DFT results

compound, space group, case, theory, result
Al5W, P6322, "substitutional Ru impurity at the W site, substituted fraction x = 1/6", LDA, density of electronic states g(E) within roughly 0.4 eV on either side of the Fermi level 0.228 states/eV per atom
InPd2, Pnma, -, LDA, density of electronic states g(E) within roughly 0.4 eV on either side of the Fermi level 0.395 states/eV per atom
Au2GeSb, R-3m, "neutral vacancy on the Au sublattice, simulation box of 28 atoms", HISS, density of electronic states g(E) within roughly 0.4 eV on either side of the Fermi level 0.367 states/eV per atom
Ni3Sn4, R-3m, "neutral Ni-on-Sn antisite (6-fold site), 28-atom cell", vdW-DF3-opt2, density of electronic states g(E) within roughly 0.4 eV on either side of the Fermi level 0.530 states/eV per atom
VCrPd14, P4/mmm, "neutral Pd vacancy (site 4 of 5), 32-atom cell", r2SCAN, density of electronic states g(E) within roughly 0.4 eV on either side of the Fermi level 1.145 states/eV per atom; spin polarisation in the vicinity of the Fermi level 30.83 %; largest atomic spin magnetic moment 3.335 μ_B
RhIrLa2P2O2, P-4m2, -, HSE06, density of electronic states g(E) within roughly 0.4 eV on either side of the Fermi level 0.315 states/eV per atom
Cu2C3S3, P-1, "substitutional Ir impurity at the Cu site (site 1 of 3), substituted fraction x = 1/8", r2SCAN, density of electronic states g(E) within roughly 0.4 eV on either side of the Fermi level 0.212 states/eV per atom
trivanadium tetrasulfide, P63/m, "substitutional Br impurity at the S site (4-fold site), substituted fraction x = 1/16", r2SCAN, density of electronic states g(E) within roughly 0.4 eV on either side of the Fermi level 0.453 states/eV per atom
NiCeB4, I4/mmm, "neutral vacancy on the Ni sublattice, simulation box of 24 atoms", N12, density of electronic states g(E) within roughly 0.4 eV on either side of the Fermi level 1.138 states/eV per atom
SnGdO, P4/nmm, "substitutional N impurity at the O site, substituted fraction x = 1/8", r2SCAN, density of electronic states g(E) within roughly 0.4 eV on either side of the Fermi level 0.260 states/eV per atom; spin polarisation in the vicinity of the Fermi level 4.21 %; net μ_spin per cell 55.86 μ_B; largest atomic spin magnetic moment 6.911 μ_B
Fe2Co, P-3m1, -, HSE06, density of electronic states g(E) within roughly 0.4 eV on either side of the Fermi level 0.352 states/eV per atom; spin polarisation in the vicinity of the Fermi level -39.19 %; largest atomic spin magnetic moment 3.103 μ_B
AlPd, P213, "substitutional Cr impurity at the Al site, substituted fraction x = 1/16", PBEsol, density of electronic states g(E) within roughly 0.4 eV on either side of the Fermi level 0.333 states/eV per atom; spin polarisation in the vicinity of the Fermi level 23.66 %; net μ_spin per cell 2.516 μ_B; largest atomic spin magnetic moment 3.036 μ_B
Cu3PtY4, Pmm2, -, r2SCAN, density of electronic states g(E) within roughly 0.4 eV on either side of the Fermi level 0.712 states/eV per atom; G_Hill 23.37 GPa; Hill-averaged Young's modulus 63.83 GPa; polycrystalline Poisson's ratio ν (Hill average) 0.365; longitudinal sound speed in the polycrystalline material 3.945 km/s; polycrystalline transverse sound velocity 1.817 km/s
Al2NiIr2MnZr2, P-4m2, "neutral Al-on-Mn antisite defect, simulation box of 32 atoms", PBEsol, density of electronic states g(E) within roughly 0.4 eV on either side of the Fermi level 0.486 states/eV per atom
Fe2NpSi2, I4/mmm, "substitutional Ni impurity at the Fe site, substituted fraction x = 1/10", PBEsol, density of electronic states g(E) within roughly 0.4 eV on either side of the Fermi level 1.758 states/eV per atom; spin polarisation in the vicinity of the Fermi level 62.38 %; net μ_spin per cell 14.56 μ_B; largest atomic spin magnetic moment 3.092 μ_B
VNb2HfN4, P3m1, "neutral Nb-on-vanadium antisite defect, simulation box of 32 atoms", MS-PBEl, density of electronic states g(E) within roughly 0.4 eV on either side of the Fermi level 0.275 states/eV per atom